Calculated properties

Formula  Space group  Theory  Result
Mg2ZrO4  Pbam  r²SCAN  calculated density 4.221 g cm⁻³; nearest-neighbor distance averaged over all atoms 2.036 Å; lattice parameter along the a axis 5.149 Å; lattice parameter b 9.993 Å; lattice constant c 3.117 Å; average distance from the Mg site to its 6 nearest neighbors 2.157 Å
Cd2BeTe3  P3m1  r²SCAN  calculated density 5.515 g cm⁻³; nearest-neighbor distance averaged over all atoms 2.644 Å; lattice parameter along the a axis 4.413 Å; lattice constant c 11.01 Å; average distance from the Cd site to its 4 nearest neighbors 2.794 Å